{"compound": "orthorhombic indium monoantimonide", "space_group": "Cmcm", "system": "ε_biax = -0.5% in the (010) plane", "method": "PET-MAD-S 1.6 (machine-learned potential)", "strain-induced change in total energy [meV/atom]": 0.218, "average in-plane stress (σ_xx + σ_yy)/2 (tensile > 0) [GPa]": -0.307}
{"compound": "rhombohedral rhenium(VI) fluoride", "space_group": "R-3", "system": "under 1 GPa", "method": "r2SCAN+D3(BJ)", "relative volume change [%]": -6.371}
{"compound": "graţianite (MnBi₂S₄)", "system": "alternating spin-up and spin-down (001) planes", "method": "r²SCAN", "largest atomic spin magnetic moment [Bohr magnetons]": 4.417, "energy difference ΔE with respect to the ferromagnetically initialised state [meV per Mn atom]": -1.81}
{"compound": "Ti3Au2In", "space_group": "P4/mmm", "method": "HSE", "density of states N(E) averaged over approximately E_F ± 0.2 eV [states/eV per atom]": 0.510, "spin polarization near E_F [%]": 6.78}